crystal	symmetry	method	remark	magnetic moment per atom [μ_B/atom]
ordered Zr0.5Ti0.5N	R-3m, no. 166	r2SCAN	-	0.0
ordered Ba0.5Sr0.5Ge	Pmmn, no. 59	r2SCAN	-	0.0
Hf3CN	R3m	r2SCAN	-	0.0
hafnium titanium tungsten carbide HfTiW2C4	P6_3mc, no. 186	r2SCAN	-	0.0
BCTi2	C2/m, no. 12	LDA	-	0.0
In17RuWMo2O36	P1	r2SCAN	-	0.1
calcium magnesium sulfide Ca4MgS5	I4/m, no. 87	r2SCAN	-	0.0
strontium thorium ruthenium sulfide SrTh13RuS13	P4/mmm, no. 123	r2SCAN	-	0.0
AsBe5CsHf6Te6	P-62m, no. 189	r2SCAN+rVV10	-	0.0
iron aluminum silicide Fe3Al3Si2	P1, no. 1	r2SCAN	-	0.0
HgP2S2Ta3	P-6m2, no. 187	r2SCAN	-	0.0
barium cobalt niobium oxide Ba4CoNb3O12	R-3m, no. 166	r2SCAN	the magnetic order is undecided	0.0
Hf3WOs2N	Fd-3m	r2SCAN	-	0.0
barium hafnium oxide Ba7Hf4O13	I4/mmm, no. 139	r2SCAN	-	0.0
gallium chromium sulfide Ga2CrS4	I-4, no. 82	r2SCAN	-	0.0
lanthanum ruthenium indium hydride LaRuInH2	P6_3/mmc, no. 194	r2SCAN	-	0.0